Computed values

polar orthorhombic (Pca21) Hf0.5Zr0.5O2 with Ti on 6.25% of the cation sites, (111) growth plane, +3% biaxial strain, disorder represented by a single quasi-random Hf15Zr15Ti2O64 supercell
functional: DFT-LDA
remark: not checked against measurements
mean high-frequency relative permittivity: 5.43

zinc sulfide (ZnS) [F-43m, no. 216], Shockley partial with its Burgers vector at 90° to the dislocation line, Burgers vector 1/6⟨112⟩, line along ⟨110⟩, glide plane (111), core structure: glide set, unreconstructed, dipole array with cores 18 Å apart
functional: r²SCAN
remark: not checked against measurements
shortest Zn–S bond at the S dislocation core: 2.23 angstrom
length of the most extended zinc–sulfur bond at the sulfur core: 2.48 angstrom

TiSi2 [Fddd], Ru on Ti's site
functional: optB86b-vdW on r²SCAN geometries
remark: not checked against measurements
dissolution energy of Ru with elemental bulk Ru and Ti as reference states: 0.48 eV

bare NiO(100) surface, etch step Cl2(g) → 2 Cl (each on 1 Ni) (Cl2 breaking its Cl-Cl bond), 1.38 nm² slab cell
functional: RPBE//r²SCAN+rVV10
remark: not checked against measurements; no Hubbard U
ΔE_rxn (separated reactants → product): -1.48 eV

N(CH3)2 detachment step on Al–Sc-terminated Al3Sc(111) (AlCp(N(CH3)2)2* → AlCp(N(CH3)2)* + N(CH3)2*)
functional: rev-vdW-DF2
remark: this method missed its lab check
activation barrier relative to the adsorbed reactant: 0.59 eV
ETS − E(gas-phase reactant): -1.57 eV

the reaction tmm* → CH2C(CH)CH2* + H* on Al-terminated RuAl(100), tmm: trimethylenemethane
functional: r²SCAN+rVV10//rev-vdW-DF2
remark: not checked against measurements
surface reaction energy ΔE, each adsorbate in its own cell: 0.96 eV

gaseous SeOF, name: fluorooxoselenium
functional: r²SCAN-D4//ωB97X-D3(BJ)
remark: this method's mean absolute error is over its lab check's limit
electron affinity (adiabatic): 1.59 eV

vacuum-separated HfO2 (100) slab containing 6 cation layers and constructed from the monoclinic structure (space group P21/c), per face and per 27 Å² cell: 1 O exchanged, each for 2 F
functional: HSE06 on r²SCAN+rVV10 geometries
remark: this method missed its lab check; the k-mesh can miss a band edge
ionization energy from the bulk VBM averaged over both surfaces: 9.93 eV

isolated neutral Br–Sn diatomic system, classical trajectories on the repulsive branch of the lowest potential curve found, Sn impinging on stationary Br, laboratory impact energy
functional: scalar-relativistic r²SCAN
remark: not checked against measurements
nuclear stopping cross-section Sn(E) at E = 249 eV: 594 eV Å²
nuclear stopping cross-section Sn(E) at E = 746 eV: 1120 eV Å²
nuclear stopping cross-section Sn(E) at E = 2486 eV: 2090 eV Å²
nuclear stopping cross-section Sn(E) at E = 7457 eV: 3270 eV Å²

Gd-substituted wurtzite GaN (16.7% cation-site substitution), (0001) growth plane, -1% biaxial strain, disorder represented by a single quasi-random Ga40Gd8N48 supercell
functional: GGA-PBEsol
remark: not checked against measurements
κ⊥ (static, perpendicular to c, fixed strain): 11.22
clamped static relative permittivity along the c axis: 13.01

Hf0.5Zr0.5O2:Ga (6.25 cat%) in the monoclinic P21/c phase with compensating V_O on 1.56% of sites, -1% biaxial strain relative to the polar phase's (111) plane, lowest-energy orientation for this phase, one Hf15Zr15Ga2O63 SQS cell
functional: r²SCAN+rVV10
remark: the monoclinic phase is strongly distorted
average dynamical charge of Ga, Born (transverse): 3.35 e
average dynamical charge of Hf, Born (transverse): 5.18 e
average dynamical charge of Zr, Born (transverse): 5.28 e
average dynamical charge of O, Born (transverse): -2.59 e

gas-phase abstraction Pt(acac)2 + OH → Pt(CH3C(O)CHC(CH2)O)(acac) + H2O, acac: acetylacetonate
functional: r²SCAN-D4//ωB97X-D3(BJ)
remark: the same calculation in ωB97M-V missed its lab check on transition metals' reaction enthalpies
heat of reaction ΔH at 298 K: -109.7 kJ mol⁻¹

the aqueous equilibrium [Zr(C2H4NO2)(OH)3(H2O)] ⇌ [Zr(C2H4NO2)(OH)4]⁻ + H⁺, ligand, in any protonation state: glycinate
functional: ωB97M-V/SMD//B3LYP-D4 with 12 explicit outer waters plus a DLPNO-CCSD(T) correction found without them
remark: the same calculation in ωB97M-V/SMD missed its lab check; the method's mean absolute error on like measurements is 1.9 log units
pKa (25 °C): 8.2

amorphous phase of In-Ga-Zn-O with 2:3:1 cation stoichiometry, O atom (bonded to 1 In and 2 Ga; 2.69 Å from the defect) at an O vacancy holding two H (charge 0; as two H on metals; the missing O was bonded to 2 In, 1 Ga and 1 Zn; nearest metals In at 1.8 Å, Ga at 2.1 Å, Zn at 2.4 Å, In at 2.4 Å and In at 3.4 Å)
functional: LAK on r²SCAN geometries
remark: such values missed their lab check; a learned potential made the glass
NQCC C_Q for ¹⁷O: 4.58 MHz

Cl adatom on a freestanding 2H-WS2 monolayer
functional: HSE
remark: such sites, shapes and spins missed their lab check
net spin magnetic moment (q = +1): 0.0 μ_B
separation between the Cl atom and its closest neighbour, S, for q = +1: 2.00 angstrom
Δz of Cl above the outermost atomic plane (q = +1): 1.89 angstrom
Bader charge on Cl (q = +1): -0.14 e
net spin magnetic moment (q = 0): 1 μ_B
separation between the Cl atom and its closest neighbour, S, for q = 0: 2.49 angstrom

gas-phase reaction Hf(NMe2)3(StBu) → Hf(NMe2)3 + StBu
functional: r²SCAN-D4//PBE0-D3(BJ)
remark: not checked against measurements
bond dissociation enthalpy, ΔH_298: 384.8 kJ mol⁻¹

a-SiO2 with a surface OH coverage of 4.1 per nm², reaction O-[C4H12NSi]* + HfCp(OMe)3 → O-Hf(C5H5)(OMe)2* + [C4H12NSi]OMe (HfCp(OMe)3 = (cyclopentadienyl)trimethoxohafnium) at a full inhibitor layer of bis(dimethylamino)dimethylsilane (bound by SiMe2(NMe2)2 + H* → SiC4H12N* + C2H7N; 2.1 per nm²), in-plane cell area 1.45 nm²
functional: ωB97M-V//r²SCAN+rVV10
remark: not checked against measurements; an unconfirmed saddle; one patch of a glass that a learned potential made; the slab has a lower form
ETS − E(separated reactants): 0.61 eV
transition-state energy relative to the adsorbed state: 1.53 eV

gaseous CF3CH2CF3⁻, doublet, rearranged, anion of: 1,1,1,3,3,3-hexafluoropropane
functional: ωB97X-D3(BJ)
remark: the ion is at best metastable
least positive fluorine partial atomic charge (Hirshfeld): -0.36 e
most positive fluorine Hirshfeld atomic charge: -0.12 e
lowest integrated spin density on a single F atom (Hirshfeld partitioning): 0.00
highest F Hirshfeld spin population: 0.10

amorphous indium zinc oxide with an atomic In:Zn ratio of 1:1, O atom (bonded to 4 In at 2.17 to 2.32 Å), melt-quench model no. 2, without defects
functional: r²SCAN with semicore states
remark: such values missed their lab check; a learned potential made the glass
NQCC C_Q for ¹⁷O: -0.74 MHz

Rh(C2H5)(PF3)2* → Rh(PF3)2* + C2H5* on Rh(111)
functional: rev-vdW-DF2
Rh–C distance in the transition state, breaking bond: 2.38 angstrom
absolute value of the transition-state imaginary frequency, frozen slab: 363 cm-1
net Bader charge of the adsorbate at the transition state: -0.10 e
zero-point energy correction to the forward activation energy: -0.09 eV

monoclinic ZrO2 [P21/c], Os on Zr's site, net spin 1 μB at charge -3 and 0 μB at charge -4, in a metastable form at charge -4
functional: HISS
remark: one charge is never the lowest (negative U); it has rearranged away from the named sites; the host also self-traps holes; such values missed their lab check
vertical photoluminescence energy for hole capture at charge -4: 5.17 eV

single-layer MoS2 after substitution of 2.9 S/nm² by O, removal of one surface atom as SO2(g), 1.40 nm² slab cell
functional: rev-vdW-DF2//r²SCAN+rVV10
remark: not checked against measurements; an upper bound
removal energy of the most easily removed site found, with surface species providing any ligands: 8.43 eV

the reaction Al(C2H5)3I* → Al(C2H5)3* + I* on Al-terminated Al3Ta(110)
functional: harmonic transition-state theory on optB88-vdW//rev-vdW-DF2
remark: the same calculation in rev-vdW-DF2 missed its lab check on barriers; only an estimate, as no saddle converged
log10 of the forward rate constant in s⁻¹ at 200 °C: 9.7
log10 of the forward rate constant in s⁻¹ at 300 °C: 10.3
log10 of the forward rate constant in s⁻¹ at 400 °C: 10.7
log10(k_rev/s⁻¹) at 300 °C, per site at unit coverages: 8.9

zirconium incorporated at one Si lattice site 4.4 Å beneath the Si-terminated (112) surface of MoSi2 (tetragonal)
functional: BEEF-vdW on rescaled rev-vdW-DF2 geometries
remark: the same calculation in rev-vdW-DF2 missed its lab check on pure metals
E_sub (Zr replacing Si, solid Zr and Si as references): 1.34 eV

single Y atom on freestanding pristine monolayer 1T-PtS2
functional: r²SCAN+rVV10
remark: not checked against measurements; a trap on the path costs more to leave
penetration barrier through the sheet from the landing site: 1.54 eV

the gas-phase dissociation Hf(SH)3⁺ → Hf(SH)2 + SH⁺
functional: ωB97M-V//ωB97X-D3(BJ)
remark: not checked against measurements
ΔE of dissociation at 0 K: 7.20 eV

zinc blende AlN with Mg on 4.17% of the cation sites and V on 2.08% of the cation sites, stress-free, one quasi-random Al45Mg2VN48 cell
functional: r²SCAN+rVV10
cell volume normalised by the number of cation sites: 21.02 Å3

amorphous gallium zinc oxide with an atomic Ga:Zn ratio of 2:1, O atom (bonded to 1 Ga and 2 Zn at 1.81 to 2.06 Å), melt-quench model no. 2, without defects
functional: LAK on r²SCAN geometries
remark: such values missed their lab check; a learned potential made the glass
NQCC C_Q for ¹⁷O: 4.75 MHz

vanadium (V) [Im-3m, no. 229], O_i, most favorable position, O 6-fold coordinated by V
functional: r²SCAN
remark: run without spin, though r2SCAN would give the crystal moments; rough, from a coarse k-mesh
Ω_rel: 5.8 Å3

O_i in low-density a-InGaZnO4 (ρ = 5.53 g/cm³), averaged over sites
functional: HSE
remark: a learned potential made the glass; not checked against measurements, and a related check on crystals missed; the RPA puts such levels lower in energy
(0/2−) charge transition level below the CBM: 1.10 eV

amorphous phase of In-Ga-Zn-O with 1:1:4 cation stoichiometry, O atom (bonded to 1 In and 3 Zn; 3.59 Å from the defect) at an O vacancy holding two H (charge +2; as one H on metal and a hydroxyl; the missing O was bonded to 1 In and 3 Zn; nearest metals Zn at 1.9 Å, Zn at 2.0 Å, Zn at 2.4 Å, In at 2.6 Å and Ga at 3.1 Å)
functional: r²SCAN
remark: such values missed their lab check; a learned potential made the glass
NQCC C_Q for ¹⁷O: -1.98 MHz
quadrupolar asymmetry: 0.83

iridium (Ir) [Fm-3m, no. 225], He_i, at 1 bar He, assuming no compound formation
functional: PBEsol on rescaled r²SCAN geometries
remark: not checked against measurements
base-10 logarithm of the solid solubility of helium at 100 °C in atoms per matrix atom: -94.1
base-10 logarithm of the solid solubility of helium at 400 °C in atoms per matrix atom: -54.4
base-10 logarithm of the solid solubility of helium at 800 °C in atoms per matrix atom: -36.0